{"compound": "TlSbO2", "space_group": "P2/c", "method": "r2SCAN", "bulk modulus B_0 [GPa]": 19}
{"compound": "Ca3La3In2", "space_group": "R-3m", "method": "r2SCAN", "bulk modulus B_0 [GPa]": 33}
{"compound": "In2Ge3SiS2", "space_group": "P3m1", "method": "r2SCAN+rVV10", "bulk modulus B_0 [GPa]": 45}
{"compound": "BaSrOs2Ir2B4", "space_group": "P-4m2", "method": "r2SCAN", "bulk modulus B_0 [GPa]": 105}
{"compound": "ZrTi4C5", "space_group": "I4/m", "method": "r2SCAN", "bulk modulus B_0 [GPa]": 251}
{"compound": "LiPt4InBi3", "space_group": "P-6m2", "method": "r2SCAN", "bulk modulus B_0 [GPa]": 114}
{"compound": "LiPd2P", "space_group": "Fm-3m", "method": "r2SCAN", "bulk modulus B_0 [GPa]": 136}
{"compound": "Ni(BrO3)2 (nickel bromate)", "space_group": "P21", "method": "r2SCAN+U", "bulk modulus B_0 [GPa]": 31}